Calculated properties

At the r2SCAN+rVV10 level, SrTeS3 [Pna21] shows a rms displacement along one axis at 298 K (Sr) of 0.141 Å, a rms displacement along one axis at 298 K (Te) of 0.113 Å and a rms displacement along one axis at 298 K (S) of 0.140 Å.
According to r2SCAN+rVV10, rhombohedral PtP2S6 [R3, rhombohedral] has a rms displacement along one axis at 298 K (Pt) of 0.083 Å, a rms displacement along one axis at 298 K (P) of 0.090 Å and a rms displacement along one axis at 298 K (S) of 0.105 Å.
At the r²SCAN level, monoclinic TlVO2(SO4)·3H2O [P21, monoclinic] shows a rms displacement along one axis at 298 K (Tl) of 0.154 Å, a rms displacement along one axis at 298 K (V) of 0.101 Å, a rms displacement along one axis at 298 K (H) of 0.185 Å, a rms displacement along one axis at 298 K (S) of 0.100 Å and a rms displacement along one axis at 298 K (O) of 0.135 Å.
At the r²SCAN level, Cu2CdGeTe2S2 [C2] shows a rms displacement along one axis at 298 K (Cu) of 0.132 Å, a rms displacement along one axis at 298 K (Cd) of 0.126 Å, a rms displacement along one axis at 298 K (Ge) of 0.095 Å, a rms displacement along one axis at 298 K (Te) of 0.102 Å and a rms displacement along one axis at 298 K (S) of 0.102 Å.
According to r²SCAN, hexagonal trithallium phosphate [P63, hexagonal] has a rms displacement along one axis at 298 K (Tl) of 0.153 Å, a rms displacement along one axis at 298 K (P) of 0.120 Å and a rms displacement along one axis at 298 K (O) of 0.157 Å.
According to r2SCAN+U, monoclinic Bi12MnO20 [C2, monoclinic] has a rms displacement along one axis at 298 K (Bi) of 0.096 Å, a rms displacement along one axis at 298 K (Mn) of 0.087 Å and a rms displacement along one axis at 298 K (O) of 0.115 Å.
At the r²SCAN level, orthorhombic caesium dihydrogen arsenate [Fdd2, orthorhombic] shows a rms displacement along one axis at 298 K (Cs) of 0.165 Å, a rms displacement along one axis at 298 K (H) of 0.187 Å, a rms displacement along one axis at 298 K (As) of 0.141 Å and a rms displacement along one axis at 298 K (O) of 0.171 Å.
According to r2SCAN+rVV10, tetragonal Ag2MnGeTe4 [I-42m, tetragonal] has a rms displacement along one axis at 298 K (Ag) of 0.192 Å, a rms displacement along one axis at 298 K (Mn) of 0.150 Å, a rms displacement along one axis at 298 K (Ge) of 0.122 Å and a rms displacement along one axis at 298 K (Te) of 0.143 Å.
At the r²SCAN level, monoclinic palladium(II) disulfate [P21/c, monoclinic] shows a rms displacement along one axis at 298 K (Pd) of 0.094 Å, a rms displacement along one axis at 298 K (S) of 0.092 Å and a rms displacement along one axis at 298 K (O) of 0.121 Å.
At the r2SCAN+U level, monoclinic BaCoTeO6 [C2, monoclinic] shows a rms displacement along one axis at 298 K (Ba) of 0.092 Å, a rms displacement along one axis at 298 K (Co) of 0.069 Å, a rms displacement along one axis at 298 K (Te) of 0.066 Å and a rms displacement along one axis at 298 K (O) of 0.090 Å.
At the r2SCAN+U level, Na4FePtO6 [C2] shows a rms displacement along one axis at 298 K (Na) of 0.096 Å, a rms displacement along one axis at 298 K (Fe) of 0.070 Å, a rms displacement along one axis at 298 K (Pt) of 0.056 Å and a rms displacement along one axis at 298 K (O) of 0.077 Å.
According to r²SCAN, rhombohedral SrBi2O3(TeO3) [R3, rhombohedral] has a rms displacement along one axis at 298 K (Sr) of 0.111 Å, a rms displacement along one axis at 298 K (Bi) of 0.101 Å, a rms displacement along one axis at 298 K (Te) of 0.107 Å and a rms displacement along one axis at 298 K (O) of 0.147 Å.
At the r²SCAN level, trigonal potassium nickel(IV) periodate [P312, trigonal] shows a rms displacement along one axis at 298 K (K) of 0.125 Å, a rms displacement along one axis at 298 K (Ni) of 0.071 Å, a rms displacement along one axis at 298 K (I) of 0.069 Å and a rms displacement along one axis at 298 K (O) of 0.090 Å.
At the r2SCAN+rVV10 level, monoclinic In3AsSe3 [Cm, monoclinic] shows a rms displacement along one axis at 298 K (In) of 0.128 Å, a rms displacement along one axis at 298 K (As) of 0.118 Å and a rms displacement along one axis at 298 K (Se) of 0.140 Å.
At the r²SCAN level, Al2S3 [Cc] shows a rms displacement along one axis at 298 K (Al) of 0.096 Å and a rms displacement along one axis at 298 K (S) of 0.103 Å.
At the r2SCAN+rVV10 level, GaAlSbAs [R3m] shows a rms displacement along one axis at 298 K (Ga) of 0.103 Å, a rms displacement along one axis at 298 K (Al) of 0.108 Å, a rms displacement along one axis at 298 K (Sb) of 0.103 Å and a rms displacement along one axis at 298 K (As) of 0.095 Å.